We ran PBEsol on Au2CdSiTe4 in I-42m (on the lattice of Au2ZnSiTe4) (remark: without LO-TO splitting) and found that its top optical phonon is 352 cm⁻¹. When CdSnTeO6 in P312 is calculated with PBEsol (remark: without LO-TO splitting), the top optical phonon is 655 cm⁻¹. We ran Stillinger-Weber (force field) on ordered Cd₀.₂₅Zn₀.₇₅Se in P4̄m2 ((110) plane strained biaxially by +0.75%) (remark: without LO-TO splitting) and found that its top optical phonon is 326 cm⁻¹. We ran PBEsol on the rubidium indium bismuth iodide Rb₂InBiI₆ in R3 (at 4 GPa) (remark: without LO-TO splitting) and found that its top optical phonon is 138 cm⁻¹. When Ga2 S3 Se1 Tl2 in Cm is calculated with r²SCAN+rVV10 (remark: without LO-TO splitting), the top optical phonon is 366 cm⁻¹. When ordered TiIn₀.₅Ga₀.₅ in P4/mmm is calculated with PET-OMat-S (machine-learned potential) (remark: without LO-TO splitting), the top optical phonon is 250 cm⁻¹. We ran r²SCAN on MnCo in Pmma (+1% biaxial strain in the (001) plane, other dimensions held) (remark: without LO-TO splitting) and found that its top optical phonon is 302 cm⁻¹. We ran PET-OMat-S (machine-learned potential) on the cesium potassium lithium antimonide CsKLiSb in R3m (remark: without LO-TO splitting) and found that its top optical phonon is 230 cm⁻¹. We ran HSE06 on the Sc-Co-Ni compound Sc₃CoNi₂ in P4/mmm (remark: doubtful; without LO-TO splitting) and found that its top optical phonon is 259 cm⁻¹. We ran LDA on N2 O2 Pt1 in R3̄m (at 3 GPa) (remark: without LO-TO splitting) and found that its top optical phonon is 2386 cm⁻¹. When the Lu-Cu-Cd compound LuCuCd in P6₃/mmc is calculated with PBEsol (remark: without LO-TO splitting), the top optical phonon is 182 cm⁻¹. We ran r²SCAN on Al4 In2 P3 Sb3 in P3m1 (remark: without LO-TO splitting) and found that its top optical phonon is 447 cm⁻¹. When Pd3Zn in Pm-3m (-0.75% biaxial strain in the (001) plane) is calculated with r²SCAN (remark: without LO-TO splitting), the top optical phonon is 223 cm⁻¹. We ran PBEsol on Y2S3 in R-3 (on the lattice of Sc2S3) (remark: without LO-TO splitting) and found that its top optical phonon is 411 cm⁻¹. We ran PBEsol on Ba4 Cl1 F7 in Pm (remark: without LO-TO splitting) and found that its top optical phonon is 334 cm⁻¹. We ran PBEsol on ordered Si₀.₅Ge₀.₁₂₅Sn₀.₃₇₅ in Amm2 (remark: without LO-TO splitting) and found that its top optical phonon is 430 cm⁻¹. When the yttrium gallium aluminum nitride YGa₂AlN₄ in Pm is calculated with PBEsol (remark: without LO-TO splitting), the top optical phonon is 773 cm⁻¹. We ran MACE-MPA-0 (machine-learned potential) on the niobium rhodium bismuth antimonide Nb₄Rh₄Bi₃Sb in P4̄3m (remark: without LO-TO splitting) and found that its top optical phonon is 188 cm⁻¹. When ordered PtGe₀.₅Si₀.₅ in Cm is calculated with PBEsol (remark: without LO-TO splitting), the top optical phonon is 315 cm⁻¹. We ran PBEsol on MgGeP2 in Pna21 (remark: without LO-TO splitting) and found that its top optical phonon is 384 cm⁻¹. We ran PBEsol on the cadmium magnesium sulfide Cd₂MgS₃ in Imm2 (remark: without LO-TO splitting) and found that its top optical phonon is 340 cm⁻¹. When the Fe-Mn-Ni compound FeMnNi in I4mm (with the lattice vectors of FePdNi) is calculated with r²SCAN (remark: without LO-TO splitting), the top optical phonon is 259 cm⁻¹. When the Ca-Rh-Cu-Ga compound Ca₂RhCuGa in Imm2 (at 1.5 GPa) is calculated with HSE06 (remark: without LO-TO splitting), the top optical phonon is 237 cm⁻¹. We ran PBEsol on the Ca-Pt-Au-In compound CaPtAuIn in R3m (remark: without LO-TO splitting) and found that its top optical phonon is 225 cm⁻¹.